Simulation summary

Compound  Symmetry  Case  Method  Remark  Fermi contact contribution to the ⁶³Cu hyperfine coupling [MHz]  ⁶³Cu anisotropic hyperfine constant b (A∥ = a + 2b) [MHz]
monoclinic HfO2  P21/c  Al on Hf's site next to interstitial Cu, charge -1, spin 1/2, about C1 symmetry, nucleus: Cu with 2 O at 1.92 to 1.95 Å, 1 Al at 2.53 Å and 3 Hf at 2.60 to 2.84 Å, part of the defect and with the most spin  HSE06  transition-metal guests' couplings missed their lab check; this charge is never the stable one  1794  51.4